formula	space group	case	expt.	theory	remark	result
Cs4F12Pb3Sn	Im-3m, no. 229	-	-	SevenNet-0 (machine-learned potential)	-	Debye temperature derived from elastic moduli 200.0 K
ordered YSc0.5Al0.5Ga2N4	C2/m, no. 12	-	-	DFT (PBEsol)	-	direction-averaged hole mass mh (harmonic mean) 0.592 m_0; energy of mixing ΔE_mix (reference states: YScGa2N4 and YAlGa2N4, both in space group R-3m) 0.196 meV per atom
Pb5S3Te2	R-3m	(11-20) surface, 8.6 Å film	-	DFT (PBEsol)	-	average nearest-neighbor distance 2.794 Å; slab thickness d between the centres of the outermost atoms 6.873 Å; shortest interatomic distance 2.722 Å
TiW	P21/m, no. 11	(100) slab, 10.9 Å thick film	-	DFT (PBE)	-	N(E) within ~0.2 eV of EF 1.278 states/eV per atom
Al6S7	P21/m, no. 11	-	-	HSE06 hybrid DFT	-	theoretical E_gap 0.53 eV
ordered Mg0.2Zn0.8S	R3m, no. 160	(11-20) slab, 3.9 Å thick film	-	DFT (PBE)	-	surface formation energy 0.33 J m⁻²
B2 W0.5Mo0.5	-	(110) slab, 17.9 Å thick film	-	DFT (PBE)	-	surface formation energy 3.04 J m⁻²
NaO6Ta2	Fd-3m, no. 227	-	-	MACE-MPA-0 (machine-learned potential)	-	GH 55.74 GPa; E_Hill 138.0 GPa; elastic stiffness c11 145.5 GPa; elastic stiffness c12 58.87 GPa; elastic stiffness c44 65.99 GPa; frequency of the highest optical mode at Γ in the computed cell 821.5 cm-1
ScGe2InTe5	P3m1	-	-	r2SCAN+rVV10	doubtful: the average over energy may be far from the value at the Fermi level itself, and can even change the other way	N(E) within ~0.4 eV of EF 0.323 states/eV per atom
CCrTe	Pmn21, no. 31	(100) slab, 5.1 Å thick film	-	DFT (PBE)	-	average nearest-neighbor distance 1.991 Å; slab thickness d between the centres of the outermost atoms 5.041 Å; shortest interatomic distance 1.905 Å
HfSSe	P3m1, no. 156	2D sheet, 4-layer	-	PBE+D3(BJ)	-	average nearest-neighbor distance 2.580 Å; vertical distance between the top and bottom atoms 20.82 Å; mean interlayer distance 5.928 Å
ordered Mg0.375Zn0.625Te	Pmm2, no. 25	neutral vacancy on the Mg sublattice (site 2 of 2), simulation box of 32 atoms	-	DFT (PBE)	doubtful: the moment doesn't fit the electron count, so bands are partly filled on this k-mesh	total spin moment per cell 1.491 μB; highest spin magnetic moment among all atomic sites 0.310 μB
Cd2HgS2Se	P3m1	(11-20) surface, 4.3 Å film	-	PET-MAD-S 1.6 (machine-learned potential)	-	surface formation energy 0.29 J m⁻²
ordered NbAs0.5P0.5	Cm, no. 8	-	-	PET-OMat-S (machine-learned potential)	-	average volume per atom 17.0 Å³/atom
ordered Sn0.5Ge0.5O2	P-421m, no. 113	(100) slab, 9.2 Å thick film	-	DFT (PBEsol)	-	average nearest-neighbor distance 1.898 Å; slab thickness d between the centres of the outermost atoms 9.024 Å; shortest interatomic distance 1.807 Å
15R-zinc sulfide	-	(11-20) slab, 3.8 Å thick film	bulk ZnS (β (cubic)): band gap 3.6 eV (direct)	DFT (PBEsol)	-	theoretical E_gap 2.98 eV
GeCr2SiSe6	-	neutral Ge-on-Cr antisite in a sheet, 30-atom cell, from the pure elements	-	DFT (PBE)	-	formation energy 1.02 eV
anatase-type tin dioxide	-	(100) slab, 4.0 Å thick film	SnO2 (P42/mnm): electron affinity 4.8 eV	r2SCAN meta-GGA	-	electron affinity (EA) 5.26 eV
NiW	P4/mmm, no. 123	(110) slab, 3.7 Å thick film	-	DFT (PBEsol)	-	E_vac − EF 4.49 eV
AlGa2P3	P3m1, no. 156	(11-20) slab, 7.7 Å thick film	-	MS2	-	ionization potential 5.77 eV
Al4CuRu	I422, no. 97	(100) slab, 11.9 Å thick film	-	DFT (PBEsol)	-	surface formation energy 1.83 J m⁻²
Sc3AlN	Pm-3m	Sb substituting for Al, 1 in 7	-	DFT (PBEsol)	-	length of lattice vector a 4.377 Å; average distance from the dopant site to its 12 nearest neighbors 3.124 Å; ΔV_atom/V_atom 0.105 %
As2B3Sb	Imm2, no. 44	(010) slab, 20.9 Å thick film	-	SCAN	-	ionization potential 4.86 eV
sodium iron arsenide	P4/nmm, no. 129	(100) slab, 5.8 Å thick film	-	DFT (PBEsol)	doubtful	average nearest-neighbor distance 2.495 Å; slab thickness d between the centres of the outermost atoms 4.832 Å; shortest interatomic distance 2.250 Å